Compound, Symmetry, System, Theory, Remark, Result
an interstitial O2 molecule in amorphous In-Ga oxide (In:Ga = 1:5), -, "at a site beside a void where it rests at charge 0 as a triplet O2 molecule, with O bonded to no metal, and O bonded to no metal", DD-PBE0, "a learned potential made the glass; not checked against measurements, and a related check on crystals missed; one site in one model; includes a lasting rearrangement of the glass", transition level below conduction band (0/-2) 1.24 eV; transition level below conduction band (0/-1) 1.44 eV; transition level below conduction band (-1/-2) 1.05 eV
amorphous SiO2 surface bearing 4.1 OH groups per nm², -, "(cyclopentadienyl)tris(dimethylamido)hafnium adsorbed on a full inhibitor layer of 1,2,4-triazole (bound by triazole + OH* → C2H2N3* + H2O; 3.4 per nm²), 1.45 nm² cell", transition-state theory on ωB97M-V//r2SCAN+rVV10, not checked against measurements; one patch of a glass that a learned potential made; the slab has a lower form; with estimated vibrations, Arrhenius activation energy of molecular desorption (250 °C) 0.92 eV; log10 of the rate constant of molecular desorption in s⁻¹ (150 °C) 8.1; log10 of the rate constant of molecular desorption in s⁻¹ (250 °C) 10.3; log10 of the rate constant of molecular desorption in s⁻¹ (350 °C) 11.7
anatase-phase TiO2 in which germanium replaces 1 of the titanium atoms in 8 formula units, -, "stress-free, space group P-42m, the ideal anatase cell's axes a ≤ b, single domain at 0 K and fixed strain", r2SCAN+rVV10 with PBEsol's Born charges and ε∞, this method missed its lab check, mean static permittivity 36.8; static permittivity along a 43.1; static permittivity along b 43.1; static permittivity along c 24.1
clean (110) surface of RuAl, -, "surface Ru atom (bonded to 6 Al and 4 Ru, and to Sn of the adsorbate; level with the adsorbate-free surface's top heavy atom) beside reacted Sn(NMe2)4 (split into C6H18N3Sn (on Al and Ru) and C2H6N (on Al and Ru)), coverage 1.00 per nm²", RPBE ΔSCF on r2SCAN+rVV10 geometries, "its lab check passed, but had no case like this; its calibration, in a metal, may not carry over; other products may be lower", "core-level Ru 3d5/2 binding energy (from the Fermi level, calibrated to one measured line) 278.82 eV"
otherwise clean Ge(111)-2×2 with adatoms, -, "reaction H* + H* → H2(g) (recombinative desorption) at an adatom and the nearest rest atom (Ge-H and Ge-H), 1.66 nm² cell", RPBE//r2SCAN+rVV10, not checked against measurements; other bonds change too, "reaction energy (to the separated products) 0.15 eV; reaction energy (to the adsorbed products, before desorption) 0.16 eV; desorption energy of the gaseous product -0.02 eV"
"loss of one H atom from adsorbed C2H5 to the N/Ti-terminated TiN(100) surface, leaving C2H4* and H*", -, -, rev-vdW-DF2, -, C-H distance in the transition state (breaking bond) 1.85 Å; magnitude of the transition state's imaginary frequency (rigid slab) 504 cm-1; net Bader charge on the adsorbate in the transition state -0.51 e; zero-point correction to the forward barrier -0.14 eV
the reaction Mo((CH3)3CN)2(N(CH3)2)2* → Mo(CH3C(CH2)(CH3)N)((CH3)3CN)(N(CH3)2)2* + H* on Mo(110) precovered with 1.1 (CH3)3CN per nm², -, 1.75 nm² cell, harmonic transition-state theory on optB88-vdW//rev-vdW-DF2, "the same calculation in rev-vdW-DF2 missed its lab check on clean surfaces' barriers; may be too fast, as any rise to the separated fragments isn't counted", "log10 of the reaction probability per collision from the gas (300 °C, if the layer doesn't block it) 0.0"
hydroxylated m-HfO2(-111) with 2.3 terminal and 2.3 bridging OH groups per nm², -, "reaction O-H* + Mo(NtBu)2(NMe2)2 → O-Mo(NtBu)2(NMe2)* + HNMe2 (first ligand exchange), 1.31 nm² cell", r2SCAN+rVV10, -, zero-point correction to the adsorption energy before reaction 0.08 eV; zero-point correction to the reaction energy (from the separated reactants to the separated products) 0.02 eV
Si* + MoCl4* → SiCl* + MoCl3* on Si-terminated tetragonal MoSi2(112), -, -, rev-vdW-DF2, this method missed its lab check; the surface itself rearranges, activation barrier from the separately adsorbed reactants 0.70 eV
B6Ta5, "Cmmm, no. 65", "r2SCAN structure, axes a < c < b", PBEsol + Boltzmann transport with a constant relaxation time, the same calculation in r2SCAN missed its lab check on Hall coefficients for a constant mean free path, ordinary weak-field Hall coefficient at 295 K (negative if electron-like) (field along a) -5.98 ×10⁻¹⁰ m³/C; ordinary weak-field Hall coefficient at 295 K (negative if electron-like) (field along b) -2.70 ×10⁻¹⁰ m³/C; ordinary weak-field Hall coefficient at 295 K (negative if electron-like) (field along c) -1.24 ×10⁻¹⁰ m³/C; ordinary weak-field Hall coefficient at 295 K (negative if electron-like) (averaged over directions) -3.31 ×10⁻¹⁰ m³/C
alpha-Al2O3, "R-3c, no. 167", "N–vacancy complex (N(O)–V(O)), in the lowest form on its migration path", HSE06 hybrid DFT, a rival form or path lies close; not checked against measurements, "relaxation volume (charge -1, Fermi level at the valence band top) 1.8 Å³; relaxation volume (charge -1, Fermi level at the conduction band bottom) -6.5 Å³"
a free-standing (001) film of 6 cation layers cut from anatase (I41/amd) TiO2, -, "2×2 cell, with 6 HF taken up on each face per 57 Å² cell", one-shot HSE06 on r2SCAN+rVV10 orbitals and geometries, not checked against measurements, "surface energy (mean of both faces, relative to the crystal and free HF at 0 K) -1.1 J/m2; energy change from the bare film (per HF taken up, negative if favorable) -1.294 eV"